DFT results

Au2 Co1 Cu1 Sn4 (P2/m) was studied in GGA-PBEsol, where its formation energy per atom equals -0.17 eV/atom.